DFT results

## ZrHfSr2O6 in P4/m, tetragonal
r2SCAN results
remark: doubtful: the cell and its end members may not have kept one structure
mixing enthalpy with respect to Pmc21 SrZrO3 and Pmc21 SrHfO3: 0.808 meV atom⁻¹